crystal & symmetry & case & functional & remark & result & measured \\
\hline
AsGa8P3Sb4 & C2, monoclinic & on the lattice of Al8AsP3Sb4 & r²SCAN & - & mean nearest-neighbour distance 2.464 Å; average distance from the Ga site to its 4 nearest neighbors 2.535 Å & - \\
Al6NbTi & Cmmm, orthorhombic & - & PET-OMAD-S (machine-learned potential) & without LO-TO splitting & ω_max(Γ) 365 1/cm & - \\
Sn7Si2C & R3m & - & MS2 & doubtful: it includes the strain energy of another functional's geometry & formation energy 0.6 eV/atom & - \\
CsPbSb & P63mc, hexagonal & - & PBEsol & doubtful & effective mass of electrons 0.31 mₑ & - \\
PbBeZn2Te4 & P3m1 & - & HSE06 & - & reflectance R at λ = 589 nm 28.52 %; refractive index n (λ = 589 nm) 3.243; imaginary part of the refractive index at 589 nm 0.380; refractive index n (λ = 193 nm) 1.683; imaginary part of the refractive index at 193 nm 2.329 & - \\
AuGaS2 & I-42d, tetragonal & - & vdW-DF3-opt2 & - & formation energy -0.4 eV/atom & - \\
CuFeS2 & P-4m2 & on the lattice of CuAlS2 & r2SCAN+SOC & - & electronic DOS in a window of about ±0.2 eV centered on the Fermi energy 0.705 states/eV per atom; max. atomic spin moment ms 3.613 Bohr magnetons; maximum absolute local orbital moment 0.050 Bohr magnetons & unstrained CuFeS2 (I-42d): ordered moment = 3.85 μB (for Fe) \\
AuInSb4Sn4 & P2, monoclinic & -1% uniaxial strain along [001] & PBEsol & doubtful & electronic DOS in a window of about ±0.2 eV centered on the Fermi energy 0.491 states/eV per atom & - \\